With PBEsol, we obtain for Au2NaKRb4O2 (P4/mmm, No. 123) an atomic volume of 29.6 A^3/atom.

With PBE, we obtain for Ti2ZrHfO8 (P2, No. 3) a formation energy from the elements of -3.25 eV per atom.

With PBE, we obtain for TiGeSi (F222) (+1.5% uniaxial strain along [100]) a calculated energy band gap of 0.00 eV.

With WC, we obtain for α-Zr (P63/mmc) a density of states N(E) averaged over approximately E_F ± 0.2 eV of 1.028 states/eV per atom and an average v_F of 3.338 10⁵ m/s.